DFT results

Within DFT-r2SCAN, LaCoGa$_{6}$ (space group P4/mmm) is found to have a bulk modulus of 92 GPa. Within r2SCAN+U, MoOF2 (space group C2) is found to have a bulk modulus of 32 GPa. ZrMoO5 (space group C2/c) was studied in DFT-r2SCAN, where its bulk modulus equals 37 GPa. CaCuP4O12 (space group C2/c) was studied in DFT-r2SCAN, where its bulk modulus equals 39 GPa. Zr4Sb2O13 (space group C2/c) was studied in DFT-r2SCAN, where its bulk modulus equals 176 GPa. Li$_{3}$Mn$_{4}$CuP$_{4}$ (space group P$\bar{4}$2m) was studied in DFT-r2SCAN, where its bulk modulus equals 63 GPa. Ni9Ge (space group P4/m) was studied in DFT-r2SCAN, where its bulk modulus equals 212 GPa. Within DFT-r2SCAN, ordered In$_{0.5}$Ga$_{0.5}$N (space group Pna2$_{1}$) is found to have a bulk modulus of 166 GPa. Ir$_{3}$InB$_{2}$ (space group P$\bar{6}$2m) was studied in DFT-r2SCAN, where its bulk modulus equals 266 GPa. Within DFT-r2SCAN, Fe2Rh3Si (space group P4/nmm) is found to have a bulk modulus of 220 GPa. Within DFT-r2SCAN, Fe9Si (space group I41/a) is found to have a bulk modulus of 180 GPa. Cu$_{2}$Ni$_{5}$O$_{8}$ (space group I4/m) was studied in r2SCAN+U, where its bulk modulus equals 178 GPa.